DFT results

Within dielectric-dependent PBE0, the GaN/amorphous BeHfO$_{3}$ interface (remark: a learned potential made the glass) is found to have a calculated insulator gap of 6.54 eV.
the GaN/amorphous Si$_{0.9}$Sr$_{0.1}$O$_{1.9}$ interface was studied in dielectric-dependent PBE0 (remark: a learned potential made the glass), where its calculated insulator gap equals 8.52 eV.
amorphous Si0.6Al0.4N1.2 on 4H-SiC was studied in dielectric-dependent PBE0 (remark: a learned potential made the glass), where its calculated insulator gap equals 4.33 eV.
the GaN/amorphous TaYO$_{4}$ interface was studied in dielectric-dependent PBE0 (remark: a learned potential made the glass), where its calculated insulator gap equals 5.93 eV.
amorphous Ba0.5Ti0.5O0.91N0.39 on 4H-SiC was studied in dielectric-dependent PBE0 (remark: a learned potential made the glass), where its calculated insulator gap equals 4.23 eV.
Within dielectric-dependent PBE0, the GaN/amorphous B$_{2}$Ti$_{2}$O$_{7}$ interface (remark: a learned potential made the glass) is found to have a calculated insulator gap of 6.17 eV.
Within dielectric-dependent PBE0, amorphous Al0.5Sn0.5O1.5N0.17 on GaN (remark: a learned potential made the glass) is found to have a calculated insulator gap of 3.76 eV.
Within dielectric-dependent PBE0, the 4H-SiC/amorphous Si$_{0.6}$Nd$_{0.4}$O$_{1.8}$ interface (remark: a learned potential made the glass; 4f levels left out) is found to have a calculated insulator gap of 7.25 eV.
the GaN/amorphous AlBO$_{3}$ interface was studied in dielectric-dependent PBE0 (remark: a learned potential made the glass), where its calculated insulator gap equals 8.48 eV.
Within dielectric-dependent PBE0, the 4H-SiC/amorphous Al$_{0.5}$Si$_{0.5}$O$_{0.7}$N$_{0.7}$ interface (remark: a learned potential made the glass) is found to have a calculated insulator gap of 5.86 eV.
Within dielectric-dependent PBE0, amorphous Si0.8Al0.2O1.9 on GaN (remark: a learned potential made the glass) is found to have a calculated insulator gap of 8.98 eV.
the GaN/amorphous La$_{2}$Si$_{2}$O$_{7}$ interface was studied in dielectric-dependent PBE0 (remark: a learned potential made the glass), where its calculated insulator gap equals 6.75 eV.
Within dielectric-dependent PBE0, the 4H-SiC/amorphous Mg$_{2}$Ta$_{2}$O$_{7}$ interface (remark: a learned potential made the glass) is found to have a calculated insulator gap of 6.29 eV.
amorphous Al0.5Si0.5N1.17 on GaN was studied in dielectric-dependent PBE0 (remark: a learned potential made the glass), where its calculated insulator gap equals 4.26 eV.
amorphous Al0.7Ba0.3O0.82N0.35 on GaN was studied in dielectric-dependent PBE0 (remark: a learned potential made the glass), where its calculated insulator gap equals 4.26 eV.
Within dielectric-dependent PBE0, amorphous P0.7Hf0.3O2.35 on GaN (remark: a learned potential made the glass) is found to have a calculated insulator gap of 8.91 eV.